antiferrodistortive strontium titanate, Os_Ti center, charge +3, spin 1/2, about C1 symmetry, nucleus: Sr with 12 O at 2.67 to 2.89 Å, 3.45 Å from the atom with the most spin, mean of 2 alike | r2SCAN on HSE06 geometries (remark: some of the distortion may be the host's own) | C_Q(⁸⁷Sr) 17.5 MHz | Voronoi spin population of the atom 0.001 electrons
ferroelectric orthorhombic hafnium oxide, Ta_Hf-Sr_Hf complex, charge 0, spin 1/2, about C1 symmetry, nucleus: Sr with 8 O at 2.31 to 3.05 Å, part of the defect, 2.32 Å from the atom with the most spin | r2SCAN on HSE06 geometries (remark: this charge is never the stable one; the electron may be partly the host's own; the sign means little, as η is near 1) | C_Q(⁸⁷Sr) -41.1 MHz